First-principles data

* Nb [Im-3m, #229], free-standing 0.7 nm thick (110) film, 3-atomic-layer slab, ordered H adsorption on the top side at a coverage of 6.4 × 10¹⁴ atoms/cm²: PBEsol on rescaled r2SCAN geometries (remark: this method missed its lab check on elements' work functions) WF (avg. of top and bottom faces) 4.52 eV
* NiSi [Pnma, #62], free-standing 1.11 nm thick (001) film, 16 atomic layers thick, terminated on each side by Si 0.59 Å above the next Ni plane before relaxation, ordered top-side Cl adsorption at 5.9×10¹⁴ atoms/cm²: RPBE on rescaled r2SCAN geometries (remark: this method missed its lab check on elements' work functions) WF (avg. of top and bottom faces) 4.74 eV
* TaN [Fm-3m, #225], free-standing 1.14 nm thick (111) film, 9-atomic-layer slab with two Ta-terminated surfaces: r²SCAN (remark: this method missed its lab check on elements' work functions) Φ 4.94 eV
* Pt [Fm-3m, #225], free-standing 0.68 nm thick (111) film, 3-atomic-layer slab, ordered O adsorption on the top side at a coverage of 7.5 × 10¹⁴ atoms/cm²: GGA-PBEsol (remark: this method missed its lab check on elements' work functions) WF (avg. of top and bottom faces) 5.97 eV
* ZrN [Fm-3m, #225], free-standing 3.04 nm thick (111) film, 23-atomic-layer slab with two Zr-terminated surfaces: RPBE on rescaled r2SCAN geometries (remark: this method missed its lab check on elements' work functions) Φ 4.14 eV
* Pt2Si [I4/mmm, #139], free-standing 0.63 nm diameter [100] nanowire, 8 atoms per unit cell, composition Pt5Si3: RPBE on rescaled r2SCAN geometries (remark: this method missed its lab check on elements' work functions; partly reconstructed from the ideal cut; counted from a Fermi level inside its gap) Φ 4.98 eV
* adlayer of dmap on Al-terminated NiAl(100), 1.49 nm² cell, dmap: 1-dimethylamino-2-propoxide: rev-vdW-DF2 work function at an adsorbate density of 4.7 nm⁻² 2.52 eV, mean net charge per adsorbate from Bader analysis, coverage 4.7 per nm² -0.95 e
* TiN [Fm-3m, #225], free-standing 1.06 nm thick (100) film, 5-atomic-layer slab, ordered N adsorption on the top side at a coverage of 5.6 × 10¹⁴ atoms/cm²: RPBE on rescaled r2SCAN geometries (remark: this method missed its lab check on elements' work functions) WF (avg. of top and bottom faces) 3.57 eV
* Cl-covered Rh(111) at a coverage of 5.4 Cl atoms/nm², starting from the clean surface, 0.75 nm² surface cell: r2SCAN+rVV10 (remark: r2SCAN+rVV10's magnetism here may be an artefact; this method missed its lab check on level shifts) surface work function 5.19 eV, work function shift with respect to the unmodified surface -0.05 eV
* Pd2Al3 [P-3m1, #164], free-standing 0.44 nm diameter [0001] nanowire, 5 atoms per unit cell, composition Al3Pd2: r²SCAN (remark: this method missed its lab check on elements' work functions) Φ 4.20 eV
* WSi2 [I4/mmm, #139], free-standing 4.09 nm thick (110) film, 18-layer slab: PBEsol on rescaled r2SCAN geometries (remark: this method missed its lab check on elements' work functions) Φ 4.37 eV
* ZrSi2 [Cmcm, #63], free-standing 0.59 nm diameter [001] nanowire, 6 atoms per unit cell, composition Zr2Si4: r²SCAN (remark: this method missed its lab check on elements' work functions; magnetic here, unlike the bulk, perhaps spuriously) Φ 4.23 eV
* N-covered Al(100) at a coverage of 6.3 N atoms/nm², starting from the clean surface, 1.27 nm² surface cell: RPBE//r2SCAN+rVV10 (remark: a rebuilt layer, which a real surface needn't reach; r2SCAN+rVV10 missed its lab check on level shifts) surface work function 3.70 eV, work function shift with respect to the unmodified surface -0.54 eV
* Ni2Si [Pnma, #62], free-standing 1.75 nm thick (001) film, slab of 30 atomic layers cleaved to leave Ni 0.64 Å above the underlying Si plane on each face: r²SCAN (remark: this method missed its lab check on elements' work functions) Φ 4.70 eV
* Al3Ir [P63/mmc, #194], free-standing 0.45 nm diameter [0001] nanowire, 8 atoms per unit cell, composition Al6Ir2: RPBE on rescaled r2SCAN geometries (remark: this method missed its lab check on elements' work functions; partly reconstructed from the ideal cut; run without spin, though it may be magnetic) Φ 4.04 eV
* initially bare Ir(111), after adsorbing 5.2 O per nm², 0.76 nm² cell: r2SCAN+rVV10 (remark: this method missed its lab check on level shifts) surface work function 6.03 eV, work function shift with respect to the unmodified surface 0.38 eV